Simulation summary

Task: estimate the LMBJ result for alpha-MgH2 (space group P42/mnm).
Answer: calculated lowest direct band-gap energy E_dir 6.411 eV